HISS gives orthorhombic InLiSSe (I2_12_12_1) a calculated band gap of 3.33 eV. r²SCAN+D3(BJ) predicts that monoclinic SnW2S3Se3 (Cm) (biaxially strained by -0.8% in the (001) plane) has a calculated band gap of 0.53 eV.